formula; symmetry; case; functional; remark; theoretical electronic band gap [eV]
orthorhombic NbV2W9; Immm, No. 71; +5.4% shear strain between [010] and [001]; HSE06 hybrid DFT; -; 0.00
monoclinic Sr2RuAgZn6; C2/m, No. 12; -; HSE12s; -; 0.00
tetragonal Y2Mn3CrSi4; P-4m2, No. 115; -; PBEsol+DMFT; -; 0.00
orthorhombic Sr2CdBi2; Cmc21, No. 36; -; GGA-PBEsol; doubtful: the gap is so narrow that the bands may be crossed or inverted; 0.06
Al2Ge2O7; C2/c; -; GGA-PBEsol; -; 3.54
NiMo5; Cmmm; -; HSE06 hybrid DFT; -; 0.00
rhombohedral Li2MgCoN2; R3m, No. 160; -; HSE06 hybrid DFT; "not the ground state; doubtful"; 1.04
Cs2ScI5; P4/mmm; +0.75% uniaxial strain along [001]; DSH; -; 4.65